At the PBEsol ΔSCF on r²SCAN+rVV10 geometries level, a C atom (in CH3O; bonded to 3 H and O) of reacted Si(nPr)(OMe)3 (split into C5H13O2Si (on W) and CH3O (on W)) on adsorbate-free W(110) (surface coverage 0.67 nm⁻²) (remark: not checked against measurements; other products may be lower) shows a core-level C 1s binding-energy shift (relative to C bonded to 3 H and O in gaseous Si(nPr)(OMe)3, a mean over 3 such atoms, after adding the adsorbate-free surface's work function) of -1.27 eV.

According to r²SCAN ΔSCF on r²SCAN+rVV10 geometries, a C atom (bonded to 2 C and 2 Co) of intact adsorbed dicobalt hexacarbonyl tert-butylacetylene on bare Pnma-NiSi(010) (shortest cell edge along b) (surface coverage 0.44 nm⁻²) (remark: not checked against measurements; the thin slab distorts; the surface is metastable, as it has a lower form; partly dissociated, with a bond stretched by over 18%; a bond of the surface opens) has a core-level C 1s binding-energy shift (relative to C bonded to 2 C and 2 Co in gaseous CCTBA, after adding the adsorbate-free surface's work function) of -2.15 eV, an initial-state part of the C 1s shift (relative to C bonded to 2 C and 2 Co in gaseous CCTBA, after adding the adsorbate-free surface's work function) of -0.07 eV and a final-state (screening) part of the C 1s shift (relative to C bonded to 2 C and 2 Co in gaseous CCTBA, after adding the adsorbate-free surface's work function) of -2.08 eV.

At the HSE06 ΔSCF on r²SCAN geometries level, the complex formed by a Cl dopant on a C site and O at an interstitial site in 4H-carborundum (P6$_{3}$mc, no. 186) (4H polytype, charge +3, on the C site with 4 Si at 1.88 to 1.90 Å, atom: C with 1 O at 1.43 Å and 3 Si at 1.81 to 1.88 Å, 1.4 Å from the defect) (remark: such values missed their lab check) shows a ΔE$_{B}$(C 1s) relative to the same site in the perfect lattice of 2.37 eV and a C 1s core-level shift with respect to the site-averaged pristine bulk value of 2.34 eV.

According to HSE06 ΔSCF, a C atom (bonded to 4 Si at 1.81 to 1.90 Å; 2.6 Å from the defect's centre; 4.0 Å into the 4H-SiC from the interface at the Si face (0001) of 4H-SiC) at interstitial H (charge +1; 2.0 Å into the 4H-SiC from the interface at the Si face (0001) of 4H-SiC) in a stack of SiO$_{2}$/4H-SiC structure (polar faces) after nitridation (remark: atoms' shifts narrowly missed their lab check; one small model of the interface) has a XPS binding-energy shift of C 1s from the same atom's defect-free value of 0.72 eV.

According to HSE06 ΔSCF on r²SCAN+rVV10 geometries, a C atom (bonded to H and 2 C, and to Zr of the surface) of intact adsorbed MgCp2 on hydroxylated monoclinic ZrO$_{2}$ ($\bar{1}$11) facet with 4.5 μ-OH groups per nm² (surface coverage 0.75 nm⁻²) (remark: not checked against measurements; partly dissociated, with a bond stretched by over 18%; a bond of the surface opens) has a C 1s BE shift from Cp2Mg vapor (reference atom: C bonded to H, 2 C and Mg) of -1.97 eV.

At the r²SCAN ΔSCF on r²SCAN+rVV10 geometries level, a C atom (in C6H5CoO; bonded to H, 2 C and Co, and to Ti of the surface) of the adsorbed product of the step CoCp(CO)2 → Co(C5H5)(CO)* + CO* on adsorbate-free Ti(0001) (surface coverage 0.84 nm⁻²) (remark: not checked against measurements; the product may have lower forms) shows a core-level C 1s binding-energy shift (relative to C bonded to H, 2 C and Co in gaseous CoCp(CO)2, after adding the adsorbate-free surface's work function) of -1.49 eV, an initial-state part of the C 1s shift (relative to C bonded to H, 2 C and Co in gaseous CoCp(CO)2, after adding the adsorbate-free surface's work function) of 0.89 eV and a final-state (screening) part of the C 1s shift (relative to C bonded to H, 2 C and Co in gaseous CoCp(CO)2, after adding the adsorbate-free surface's work function) of -2.38 eV.

At the RPBE ΔSCF on r²SCAN+rVV10 geometries level, a C atom (in C4H12NSi; bonded to 3 H and N; one of 2 alike) of reacted SiMe3(NMe2) (split into C4H12NSi (on Ta), CH2 (on Ta) and H (on Ta)) on bare θ-TaN(0001), ending in Ta (surface coverage 1.12 nm⁻²) (remark: not checked against measurements; the surface is metastable, as it has a lower form; other products may be lower) shows a core-level C 1s binding-energy shift (relative to C bonded to 3 H and N in gaseous SiMe3(NMe2), after adding the adsorbate-free surface's work function) of -0.56 eV.

At the r²SCAN ΔSCF on r²SCAN+rVV10 geometries level, a C atom (in CH3; bonded to 3 H, and to C of the surface) of reacted SiMe3Cl (split into C2H6ClSi (on C) and CH3 (on C)) on bare diamond(100) with an (2×1) reconstruction of symmetric dimers (surface coverage 0.99 nm⁻²) (remark: not checked against measurements; other products may be lower) shows a C 1s BE shift referenced to C attached to 3 H and one Si in chlorotrimethylsilane vapor of -0.32 eV, a ΔE$_{IS}$(C 1s) relative to C bonded to 3 H and Si in gaseous SiMe3Cl of 1.25 eV and a final-state contribution to the C 1s core-level shift vs. C bonded to 3 H and Si in gas-phase SiMe3Cl of -1.57 eV.

According to PBEsol ΔSCF on r²SCAN+rVV10 geometries, a C atom (in C10H14IrO4; bonded to 3 H and C; C-C 1.50 Å; one of 2 alike) of the adsorbed product of the step O-H* + Ir(acac)3 → O-Ir(acac)2* + Hacac on hydroxyl-covered (0001) face of alpha-Al$_{2}$O$_{3}$ bearing 15.3 bridged OH groups per square nanometre (surface coverage 0.73 nm⁻²) (remark: not checked against measurements; the product may have lower forms) has a core-level C 1s binding-energy shift (relative to C bonded to 3 H and C in gaseous Ir(acac)3) of -0.99 eV.

At the HSE06 ΔSCF on r²SCAN+rVV10 geometries level, a C atom (bonded to 2 C and N) of intact adsorbed aniline on bare zinc-blende ZnS(110) (coverage 0.82 per nm²) (remark: not checked against measurements) shows a C 1s CLS (ref. C bonded to N and 2 C in gaseous aniline) of 0.01 eV.

According to HSE06 ΔSCF on r²SCAN+rVV10 geometries, a C atom (bonded to 3 H and C) of intact adsorbed EtOH on hydroxylated monoclinic HfO2(-111), with 2.3 terminal OH, 2.3 bridging OH and 2.3 H2O per nm² (coverage 0.76 per nm²) (remark: not checked against measurements) has a core-level shift of C 1s with respect to the C bonded to 3 H and C in gaseous ethanol of -0.07 eV.

At the HSE06 ΔSCF on r²SCAN+rVV10 geometries level, a C atom (in C8H21HfO4; bonded to 3 H and C; C-C 1.51 Å; one of 2 alike) of reacted Hf(OEt)4 (turned into C8H21HfO4 (with H from the slab, on O)) on α-cristobalite SiO$_{2}$ (101) with silanol number α$_{OH}$ = 4.9 nm⁻² (single silanols) (surface coverage 0.61 nm⁻²) (remark: not checked against measurements; other products may be lower) shows a core-level C 1s binding-energy shift (relative to C bonded to 3 H and C in gaseous Hf(OEt)4) of 0.05 eV.

According to PBEsol ΔSCF on r²SCAN+rVV10 geometries, a C atom (in C2H7Si; bonded to 3 H and Si; one of 2 alike) of reacted SiHMe3 (split into C2H7Si (on N) and CH3 (on Ga)) on clean (10$\bar{1}$0) surface of GaN (surface coverage 1.01 nm⁻²) (remark: not checked against measurements; other products may be lower) has a core-level C 1s binding-energy shift (relative to C bonded to 3 H and Si in gaseous SiHMe3) of -0.66 eV.

According to RPBE ΔSCF on r²SCAN+rVV10 geometries, a C atom (bonded to O and Ru, and to 3 Co of the surface; one of 2 alike) of intact adsorbed tricarbonyl(1,3-cyclohexadiene)ruthenium on adsorbate-free Co(0001) (surface coverage 1.19 nm⁻²) (remark: not checked against measurements) has a core-level C 1s binding-energy shift (relative to C bonded to O and Ru in gaseous Ru(chd)(CO)3, after adding the adsorbate-free surface's work function) of -2.69 eV.

According to HSE06 ΔSCF on r²SCAN+rVV10 geometries, a C atom (in C6H18HfN3; bonded to 3 H and N; one of 6 alike) of the adsorbed product of the step Hf(NMe2)4 → Hf(NMe2)3* + NMe2* on pristine (110) facet of rutile-type TiO$_{2}$ (surface coverage 0.87 nm⁻²) (remark: not checked against measurements; the product may have lower forms) has a C 1s binding-energy shift relative to gas-phase Hf(NMe2)4 (C bonded to 3 H and N), averaged over 8 atoms of this kind of -0.02 eV.

At the r²SCAN ΔSCF on r²SCAN+rVV10 geometries level, a C atom (bonded to 2 H, C and Al, and to Si of the surface) of intact adsorbed AlEt3 on pristine β-Si$_{3}$N$_{4}$(0001) (surface coverage 0.67 nm⁻²) (remark: not checked against measurements; the surface is metastable, as it has a lower form; at best metastable, as a reacted form is lower) shows a ΔE$_{B}$(C 1s) with C bonded to 2 H, C and Al in gas-phase AlEt3 as zero of 1.14 eV, a C 1s initial-state shift vs. C bonded to 2 H, C and Al in gas-phase AlEt3 of 2.49 eV and a final-state effect on the C 1s core-level binding-energy shift relative to C bonded to 2 H, C and Al in gas-phase Al(C2H5)3 of -1.35 eV.

According to r²SCAN ΔSCF on r²SCAN+rVV10 geometries, a C atom (in C8H20N2Si; bonded to 2 H, N and C; C-N 1.46 Å, C-C 1.52 Å; one of 2 alike) of reacted SiH2(NEt2)2 (split into C8H21N2Si (on Mo) and H (on Mo)) on bare Mo(110) (coverage 0.65 per nm²) (remark: not checked against measurements; other products may be lower) has a core-level C 1s binding-energy shift (relative to C bonded to 2 H, N and C in gaseous SiH2(NEt2)2, after adding the adsorbate-free surface's work function) of -0.89 eV, an initial-state part of the C 1s shift (relative to C bonded to 2 H, N and C in gaseous SiH2(NEt2)2, after adding the adsorbate-free surface's work function) of 0.83 eV and a final-state (screening) part of the C 1s shift (relative to C bonded to 2 H, N and C in gaseous SiH2(NEt2)2, after adding the adsorbate-free surface's work function) of -1.72 eV.

At the RPBE ΔSCF on r²SCAN+rVV10 geometries level, a C atom (in C5MoO5; bonded to O, and to 3 Pd of the surface) of reacted Mo(CO)6 (split into C5MoO5 (on Pd) and CO (on Pd)) on adsorbate-free Pd(111) (surface coverage 0.95 nm⁻²) (remark: not checked against measurements; other products may be lower) shows a C 1s core-level shift (work function of the adsorbate-free surface added) with respect to C bound to O and Mo in gaseous molybdenum hexacarbonyl of -2.43 eV.

At the r²SCAN ΔSCF on r²SCAN+rVV10 geometries level, a C atom (bonded to 3 H and C; one of 2 alike) of intact adsorbed acetylacetone (enol) on Ir(111) slab with a p(2×2) array of O adatoms in threefold fcc positions (¼ monolayer) (surface coverage 0.98 nm⁻²) (remark: not checked against measurements; a bond of the surface opens) shows a core-level C 1s binding-energy shift (relative to C bonded to 3 H and C in gaseous Hacac, a mean over 2 such atoms, after adding the adsorbate-free surface's work function) of -1.22 eV, an initial-state part of the C 1s shift (relative to C bonded to 3 H and C in gaseous Hacac, a mean over 2 such atoms, after adding the adsorbate-free surface's work function) of 0.58 eV and a final-state (screening) part of the C 1s shift (relative to C bonded to 3 H and C in gaseous Hacac, a mean over 2 such atoms, after adding the adsorbate-free surface's work function) of -1.80 eV.

At the r²SCAN ΔSCF on r²SCAN+rVV10 geometries level, a C atom (bonded to 3 H and C) of intact adsorbed EtSH on clean, dimerized Si$_{0.5}$Ge$_{0.5}$(100) with p(2x2) dimer buckling (surface coverage 0.82 nm⁻²) (remark: not checked against measurements; one random arrangement of the alloy) shows a C 1s ΔBE vs. C bonded to 3 H and C in EtSH gas of -0.48 eV, an initial-state part of the C 1s shift (relative to C bonded to 3 H and C in gaseous EtSH) of 1.15 eV and a final-state (screening) part of the C 1s shift (relative to C bonded to 3 H and C in gaseous EtSH) of -1.63 eV.

At the PBEsol ΔSCF on r²SCAN+rVV10 geometries level, a C atom (in C4H10Al; bonded to 2 H, C and Al; one of 2 alike) of the adsorbed product of the step AlEt3 → AlEt2* + Et* on clean (100) surface of TiN (surface coverage 0.86 nm⁻²) (remark: not checked against measurements; the product may have lower forms) shows a core-level C 1s binding-energy shift (relative to C bonded to 2 H, C and Al in gaseous AlEt3, after adding the adsorbate-free surface's work function) of -2.18 eV.

At the PBEsol ΔSCF on r²SCAN+rVV10 geometries level, a C atom (in C2H5Ga; bonded to 2 H, C and Ga) of reacted GaEt3 (split into C2H5Ga (on Ta), C2H5 (on Ta), C2H4 (on Ta) and H (on Ta)) on bare Ta(110) (coverage 0.81 per nm²) (remark: not checked against measurements; other products may be lower; a charge-transfer final state, so the main line may lie higher) shows a core-level C 1s binding-energy shift (relative to C bonded to 2 H, C and Ga in gaseous GaEt3, after adding the adsorbate-free surface's work function) of -0.75 eV.

According to PBEsol ΔSCF on r²SCAN+rVV10 geometries, a C atom (in C4H10AlO; bonded to H, O and 2 C) of the adsorbed product of the step AlMe2(OiPr) → AlMe(OiPr)* + Me* on adsorbate-free Cu(111) (surface coverage 1.14 nm⁻²) (remark: not checked against measurements; the product may have lower forms) has a core-level C 1s binding-energy shift (relative to C bonded to H, O and 2 C in gaseous AlMe2(OiPr), after adding the adsorbate-free surface's work function) of -0.66 eV.

According to PBEsol ΔSCF on r²SCAN+rVV10 geometries, a C atom (bonded to H and 2 C; one of 3 alike) of adsorbed RuCp2 (with a ligand detached from its metal) on clean (10$\bar{1}$0) surface of AlN (surface coverage 1.08 nm⁻²) (remark: not checked against measurements; partly dissociated, with a bond stretched by over 18%) has a core-level C 1s binding-energy shift (relative to C bonded to H, 2 C and Ru in gaseous RuCp2) of -0.53 eV.

According to PBEsol ΔSCF on r²SCAN+rVV10 geometries, a C atom (in C2H3O2; bonded to 2 O and C) of reacted acetic acid (split into C2H3O2 (on Zn) and H (on O)) on clean (10$\bar{1}$0) surface of wurtzite ZnO (surface coverage 0.75 nm⁻²) (remark: not checked against measurements; other products may be lower; less sure, as electrons probably drifted into a level that the hole pulls down) has a chemical shift ΔE$_{b}$ of the carbon 1s binding energy relative to carbon bonded to 2 oxygen atoms and to carbon in AcOH vapour of -1.71 eV.

At the r²SCAN ΔSCF on r²SCAN+rVV10 geometries level, a C atom (bonded to 3 H and C; one of 2 alike) of intact adsorbed iPrOH on clean (110) surface of In$_{0.5}$Ga$_{0.5}$As (surface coverage 0.69 nm⁻²) (remark: not checked against measurements; the alloy is an ordered stand-in) shows a C 1s chemical shift with respect to C bonded to 3 H and C in isopropyl alcohol vapor, averaged over 2 atoms of -0.47 eV, an initial-state part of the C 1s shift (relative to C bonded to 3 H and C in gaseous iPrOH, a mean over 2 such atoms) of 0.93 eV and a final-state (screening) part of the C 1s shift (relative to C bonded to 3 H and C in gaseous iPrOH, a mean over 2 such atoms) of -1.40 eV.

According to r²SCAN ΔSCF on r²SCAN+rVV10 geometries, a C atom (in C5H7NiO2; bonded to H and 2 C) of the adsorbed product of the step Si-H* + Ni(acac)2 → Si-Ni(acac)* + Hacac on Si(100)-(2×1), with one H on each dimer atom (coverage 0.85 per nm²) (remark: not checked against measurements; the product may have lower forms) has a core-level C 1s binding-energy shift (relative to C bonded to H and 2 C in gaseous Ni(acac)2) of -0.99 eV, an initial-state part of the C 1s shift (relative to C bonded to H and 2 C in gaseous Ni(acac)2) of 0.33 eV and a final-state (screening) part of the C 1s shift (relative to C bonded to H and 2 C in gaseous Ni(acac)2) of -1.32 eV.

At the all-electron r²SCAN ΔSCF on r²SCAN+rVV10 geometries level, a C atom (bonded to 2 H and N) of gaseous N-methylmethanimine (MeNCH2) (isolated molecular species) shows a carbon 1s core-electron binding energy shift (ΔCEBE) from C bonded to 4 H in gaseous CH$_{4}$ of 1.02 eV.

According to RPBE ΔSCF on r²SCAN+rVV10 geometries, a C atom (in C2H5; bonded to 3 H and C; one of 2 alike) of reacted GaEt3 (split into C2H5Ga (on Pt) and 2 × C2H5 (on Pt)) on adsorbate-free Pt(111) (surface coverage 0.94 nm⁻²) (remark: not checked against measurements; other products may be lower) has a ΔBE (C 1s, adsorbate-free surface WF added) vs. C bonded to 3 H and C in TEGa gas of -1.01 eV.

According to PBEsol ΔSCF on r²SCAN+rVV10 geometries, a C atom (in C4H12NSi; bonded to 3 H and N; 2.5 Å above the adsorbate-free surface's top heavy atom) of reacted SiMe2(NMe2)2 (split into C4H12NSi (on Ga and O) and C2H6N (on Ga)) on pristine β-Ga$_{2}$O$_{3}$(010) (surface coverage 0.73 nm⁻²) (remark: not checked against measurements; the surface is metastable, as it has a lower form; other products may be lower) has a C 1s XPS chemical shift vs. C bonded to 3 H and one N in gas-phase BDMADMS of 0.98 eV.

At the RPBE ΔSCF on r²SCAN+rVV10 geometries level, a C atom (bonded to 3 H and N; one of 6 alike) of intact adsorbed HfCp(NMe2)3 on bare CoSi$_{2}$(111) slab whose topmost trilayer is Si–Co–Si (surface coverage 0.91 nm⁻²) (remark: not checked against measurements; partly dissociated, with a bond stretched by over 18%) shows an E$_{B}$(C 1s) + Φ(adsorbate-free surface) − E$_{B}$(C 1s, C bonded to 3 H and N in gas-phase HfCp(NMe2)3) of -0.29 eV.

According to r²SCAN ΔSCF on r²SCAN+rVV10 geometries, a C atom (bonded to H, 2 C and Hf; C-C 1.40 to 1.43 Å, C-Hf 2.50 Å; one of 3 alike) of intact adsorbed Hf(MeCp)2Me(OMe) on adsorbate-free Ru(0001) (surface coverage 0.63 nm⁻²) (remark: not checked against measurements; partly dissociated, with a bond stretched by over 18%; at best metastable, as a reacted form is lower) has a core-level C 1s binding-energy shift (relative to C bonded to H, 2 C and Hf in gaseous Hf(MeCp)2Me(OMe), a weighted mean over 8 such atoms, after adding the adsorbate-free surface's work function) of -0.26 eV, an initial-state part of the C 1s shift (relative to C bonded to H, 2 C and Hf in gaseous Hf(MeCp)2Me(OMe), a weighted mean over 8 such atoms, after adding the adsorbate-free surface's work function) of 1.93 eV and a final-state (screening) part of the C 1s shift (relative to C bonded to H, 2 C and Hf in gaseous Hf(MeCp)2Me(OMe), a weighted mean over 8 such atoms, after adding the adsorbate-free surface's work function) of -2.19 eV.